{"formula": "an isolated pair of neutral Si and La atoms", "case": "lowest electronic state found", "xc": "scalar-relativistic r2SCAN", "excitation energy from the lowest to the next electron configuration found at 1.5 Å [eV]": 0.25, "excitation energy from the lowest to the next electron configuration found at 1.6 Å [eV]": 0.45, "excitation energy from the lowest to the next electron configuration found at 1.8 Å [eV]": 0.86, "excitation energy from the lowest to the next electron configuration found at 2.2 Å [eV]": 0.78}
{"formula": "W", "sg": "Pm-3n", "case": "H migration by the interstitial mechanism, no tunneling, under 1 bar of H2, as if the solution stayed dilute and no compound formed", "xc": "r2SCAN + harmonic transition-state theory", "remark": "this method missed its lab check on activation energies", "log₁₀[Φ/(atoms m⁻¹ s⁻¹)] at 100 °C": 7.2, "log₁₀[Φ/(atoms m⁻¹ s⁻¹)] at 400 °C": 12.5, "log₁₀[Φ/(atoms m⁻¹ s⁻¹)] at 800 °C": 14.9}
{"formula": "the gas-phase dissociative electron attachment e⁻ + PCl3 → PCl2 + Cl⁻", "xc": "PBE0-D3(BJ)//ωB97X-D3(BJ)", "remark": "not checked against measurements", "thermochemical threshold at 0 K [eV]": -0.28}
{"formula": "(0001) face of beta-Si3N4 bearing 6.0 NH2 and 6.0 NH species per square nanometre", "case": "N atom (in C6H23HfN6Ti; bonded to 2 H and Hf; accepting an H bond from N) of the adsorbed product of the step Hf-N-H* + Ti(NMe2)4 → Hf-N-Ti(NMe2)3* + HNMe2 (earlier: HfCl4 binds at N-H and loses Cl as HCl, then NH3 replaces the grafted group's Cl with NH2, releasing HCl (three times)), coverage 0.67 per nm²", "xc": "PBEsol ΔSCF on r2SCAN+rVV10 geometries", "remark": "its lab check passed, but had no case like this; the product may have lower forms", "N 1s BE (vs. E_vac of the adsorbate-free surface, one-point calibration to experiment) [eV]": 400.95, "N 1s core-level shift with respect to the substrate line [eV]": 0.40}
{"formula": "an isolated pair of neutral Al and Re atoms", "case": "lowest electronic state found, classical scattering by the repulsive part of the potential, Re striking Al at rest, by laboratory energy", "xc": "scalar-relativistic r2SCAN", "remark": "not checked against measurements", "stopping cross section due to elastic nuclear collisions at 790 eV [eV Å²]": 679, "stopping cross section due to elastic nuclear collisions at 2370 eV [eV Å²]": 1240, "stopping cross section due to elastic nuclear collisions at 7901 eV [eV Å²]": 2120, "stopping cross section due to elastic nuclear collisions at 23704 eV [eV Å²]": 3230}
{"formula": "Si(100)-(2×1), with one F on each dimer atom", "case": "recoil ejection of F from the surface, kick 50° from the outward normal at a random open azimuth to the F atom, which has 1 F-Si bond to the surface and is outermost, 1.18 nm² cell at 0 K", "xc": "r2SCAN", "F–Si internuclear separation for the bond holding it to the surface before the recoil is applied [Å]": 1.61, "QTAIM charge of the kicked F atom prior to the kick [e]": -0.85}
{"formula": "imidazole adsorbed on hydroxylated anatase TiO2(001), with 4.7 terminal OH per nm²", "case": "coverage 0.78 per nm², intact", "xc": "rev-vdW-DF2//r2SCAN+rVV10", "remark": "not checked against measurements; the real surface's reconstruction is left out", "energy of adsorption, negative when adsorption is favorable [eV]": -1.02}
{"formula": "the reaction 10/13 Al3Ta(s) + Ta(CH3)3Cl2(g) → 0.4103 Al4C3(s) + 23/13 TaC(s) + 1/3 [AlCl3]2(g) + 9/2 H2(g)", "xc": "r2SCAN+rVV10//rev-vdW-DF2", "remark": "this method missed its lab check, putting depositions too far uphill", "reaction energy without zero-point or thermal corrections [eV]": -1.92, "ΔG at 200 °C with each gas at 1 bar [eV]": -4.50, "ΔG at 300 °C with each gas at 1 bar [eV]": -4.87, "ΔG at 400 °C with each gas at 1 bar [eV]": -5.25}
{"formula": "addition reaction WO2Cl2 + NH3 → WO(NH2)(OH)Cl2 in the gas phase", "xc": "ωB97X-D3(BJ)", "Hirshfeld charge q_W in reactant 1 [e]": 0.78, "d(H–N) of the reacting bond in the second reactant [Å]": 1.01, "Mayer's bond order for the reacting hydrogen-nitrogen bond in the second-listed reactant": 1.00}
{"formula": "GaCl3 adsorbed on α-cristobalite SiO2(101) with 2.4 –OSi(CH3)3 and 2.4 –OH per nm²", "case": "coverage 0.61 per nm², intact", "xc": "r2SCAN+rVV10", "remark": "distant slab atoms move, so it may depend on the cell's size; one of several forms of this termination", "Bader charge on the adsorbate (net, positive for electron loss) [e]": -0.05, "adsorption-induced change in vacuum level, ΔE_vac [eV]": 0.50}
{"formula": "Si2ON2", "sg": "Cmc2_1", "case": "substitutional Mo impurity at the Si site", "xc": "DD-RSH-CAM", "remark": "less sure for a partly filled d or f shell; the host's gap may be too wide", "(-/3-) level relative to the valence band maximum [eV]": 7.14, "(-/3-) level's depth below the conduction band minimum [eV]": 0.97}
{"formula": "Ta2B", "sg": "I4/mcm", "case": "r2SCAN structure", "xc": "r2SCAN+SOC", "remark": "the lattice has imaginary phonons at 295 K in one or more functionals", "vF (Fermi-surface average) [×10⁵ m/s]": 5.07}
{"formula": "Si vacancy on Si-terminated fluorite NiSi2(311)", "case": "ideal cut, lowest-energy termination", "xc": "r2SCAN + transition-state theory with r2SCAN vibrations", "remark": "this method missed its lab check on pure metals' adatoms; a lower form of the defect may exist; this ideal face wouldn't be stable in equilibrium", "log₁₀(D⊥ / cm² s⁻¹) of the defect at 300 °C, perpendicular to [0-11]": -12.1}
{"formula": "alpha-Al2O3", "sg": "R-3c", "case": "Al-site vacancy, net spin 2 μB at charge -1 and 1 μB at charge -2, in a metastable form at charge -1", "xc": "HSE06", "(-/2-) level relative to the valence band maximum [eV]": 1.63, "(-/2-) level's depth below the conduction band minimum [eV]": 6.49}
{"formula": "zinc-blende AlP", "sg": "F-43m", "case": "interstitial H, charge +1, no free-carrier scattering, 1e20 defects/cm³", "xc": "r2SCAN + T-matrix and Boltzmann transport", "remark": "this method missed its lab check on dopants that give free carriers; the defect's scattering is probably a little low; rough, as an atom is too loosely held to be harmonic", "lattice thermal conductivity κL at 300 K for a boundary mean free path of 20 nm [W m⁻¹ K⁻¹]": 11.2, "lattice thermal conductivity κL at 300 K for a boundary mean free path of 100 nm [W m⁻¹ K⁻¹]": 22.1, "lattice thermal conductivity κL at 300 K for a boundary mean free path of 1000 nm [W m⁻¹ K⁻¹]": 31.7}
{"formula": "polar orthorhombic (Pca21) HfO2 with Ba on 3.12% of the cation sites and compensating vacancies on 1.56% of the O sites", "case": "(001) film at -3% biaxial strain, one quasi-random Hf31BaO63 cell, uniform polarization reversal through the tetragonal structure", "xc": "HSE06 on r2SCAN+rVV10 geometries", "theoretical band gap (at the transition state) [eV]": 5.42}
{"formula": "dissociation of adsorbed CH2CHCH into adsorbed CH2CCH and H on the Al/Rh-terminated RhAl(110) surface", "xc": "r2SCAN+rVV10//rev-vdW-DF2", "remark": "not checked against measurements", "reaction energy E_rxn, non-interacting separate adsorbates [eV]": -0.51}
{"formula": "InP", "case": "substitutional Ga impurity at the In site, neutral, 1e20 defects/cm³", "xc": "r2SCAN + T-matrix and Boltzmann transport", "remark": "this method missed its lab check", "avg. phonon-defect scattering rate (ΔM only, f = 0.5 THz) [ns⁻¹]": 0.0078, "avg. phonon-defect scattering rate (ΔM only, f = 1 THz) [ns⁻¹]": 0.16, "avg. phonon-defect scattering rate (ΔM only, f = 1.5 THz) [ns⁻¹]": 1.4, "avg. phonon-defect scattering rate (ΔM only, f = 2 THz) [ns⁻¹]": 9.6, "avg. phonon-defect scattering rate (ΔM only, f = 3 THz) [ns⁻¹]": 44}
{"formula": "3C-SiC", "case": "substitutional Al impurity at the C site, charge +3, 2 unpaired electrons, Al relaxed off the site, like an interstitial beside a vacancy", "xc": "r2SCAN", "off-center displacement of Al [Å]": 1.45}
{"formula": "dissociation of adsorbed Ti(NH3)Cl3 into adsorbed Ti(NH3)Cl2 and Cl on the N/Ti-terminated TiN(100) surface", "xc": "harmonic transition-state theory on r2SCAN+rVV10//rev-vdW-DF2", "remark": "the same calculation in rev-vdW-DF2 missed its lab check on barriers", "log10(kf/s⁻¹) at 200 °C": 4.7, "log10(kf/s⁻¹) at 300 °C": 6.3, "log10(kf/s⁻¹) at 400 °C": 7.4}
{"formula": "pristine Pt(111) surface", "case": "reaction MoO2Cl2 → MoOCl2* + O* (dissociative adsorption), 1.07 nm² cell", "xc": "r2SCAN+rVV10", "remark": "not checked against measurements; its electronic state is in doubt", "reaction energy ΔE, separated reactants → product, at the most favorable site found [eV]": -0.95}
{"formula": "wurtzite Zn0.67Mg0.33O with S on 2.08% of the anion sites", "case": "stress-free, one quasi-random Zn32Mg16O47S cell", "xc": "HSE06", "remark": "not checked against measurements", "static dielectric constant perpendicular to c at fixed strain": 7.14, "static dielectric constant along c at fixed strain": 8.18}
{"formula": "(110) 180° DW in polar Pca21-phase HfO2", "case": "with the tetragonal pattern reversed and the polar layers in register", "xc": "LDA on r2SCAN+rVV10 geometries", "remark": "not checked against measurements", "domain wall energy [mJ/m²]": 165.3}
{"formula": "the gas-phase reaction Hf(NMe2)3(SH) → Hf(NMe2)3 + SH", "xc": "r2SCAN-D4//PBE0-D3(BJ)", "remark": "not checked against measurements", "bond-breaking enthalpy at 298 K [kJ mol⁻¹]": 412.9}
{"formula": "gaseous Ir(hfac)(cod)⁺", "case": "doublet, cation of: (1,5-cyclooctadiene)(hexafluoroacetylacetonato)iridium", "xc": "ωB97X-D3(BJ)", "r(Ir-O) (center to ligand) [Å]": 2.028, "shortest Ir–C bond length (central atom to ligand) [Å]": 2.146, "longest Ir(center)–C(ligand) distance [Å]": 2.151, "angle O-Ir-O [°]": 90, "O-Ir-cod angle [degrees]": 135}
{"formula": "disordered fcc Ag0.917Sn0.083 alloy", "xc": "r2SCAN", "average Bader atomic charge of Ag [e]": -0.02, "average Bader atomic charge of Sn [e]": 0.26}
{"formula": "the L12 Al3Sc(111) / 11.5 Cl atoms per nm² / L12 Al3Sc(111) junction", "case": "listed from the bottom up, close-packed rows parallel, the two leads aligned", "xc": "LAK + Landauer transport", "remark": "the same calculation in r2SCAN missed its lab check on sharp joins of pure metals; an idealized interface; a lower structure may exist", "specific resistance [fΩ m²]": 101, "average electron reflection coefficient [%]": 98.2, "conductance per area from the Landauer formula [×10¹⁵ S/m²]": 0.009731}
{"formula": "low-density amorphous InGaZnO4 (5.24 g/cm³)", "case": "Ga atom (bonded to 4 O; 3.67 Å from the defect) at an O vacancy (charge +2; the missing O was bonded to 2 Ga and 1 Zn; nearest metals Zn at 1.7 Å, Ga at 2.6 Å, Ga at 2.8 Å, Ga at 3.6 Å and Ga at 3.7 Å)", "xc": "r2SCAN", "remark": "such values missed their lab check; a learned potential made the glass; includes a lasting rearrangement of the glass", "nuclear quadrupole coupling constant C_Q of ⁷¹Ga [MHz]": 22.7, "EFG asymmetry parameter η": 0.12}
{"formula": "the gas-phase reaction InH2(nPr) → InH + C3H8", "xc": "ωB97M-V//PBE0-D3(BJ)", "remark": "not checked against measurements", "reaction enthalpy at 298 K [kJ mol⁻¹]": -21.8, "Gibbs free energy of reaction at 298 K and 1 bar [kJ mol⁻¹]": -57, "Gibbs free energy of reaction at 500 K and 1 bar [kJ mol⁻¹]": -82, "Gibbs free energy of reaction at 700 K and 1 bar [kJ mol⁻¹]": -106}
{"formula": "RuAl", "sg": "Pm-3m", "case": "(110) surface, unreconstructed", "xc": "LDA on rescaled PBEsol geometries", "remark": "not checked against measurements", "surface energy σ [J m-2]": 2.63}
{"formula": "H-Si(100) (2×1, singly terminated dimer atoms) relative to a-SiO2 at a surface OH coverage of 4.1 nm⁻²", "case": "initial uptake of MoCl5 with no inhibitor, precursor at 10 Pa", "xc": "transition-state theory on r2SCAN+rVV10 (no better than guessing on published processes)", "remark": "this method missed its lab check on sticking probabilities; first steps on ideal surfaces, not a film's selectivity; one patch of a glass that a learned potential made; the slab has a lower form; this approach missed its lab check on selectivity; uptake on SiO2 may be too low", "log10 of the uptake rate on hydrogen-terminated silicon relative to SiO2 at 250 °C": -3.8, "log10 of the uptake rate on hydrogen-terminated silicon relative to SiO2 at 400 °C": -2.9, "log10 of the uptake rate on hydrogen-terminated silicon relative to SiO2 at 550 °C": -2.3}
{"formula": "Cu2O", "sg": "Pn-3m", "case": "substitutional Ga impurity at the Cu site", "xc": "G0W0 from r2SCAN + r2SCAN relaxation energies", "remark": "spin-orbit coupling matters here, and is left out; not converged with the cell's size; not checked against measurements", "(+/0) level relative to the valence band maximum [eV]": 0.57}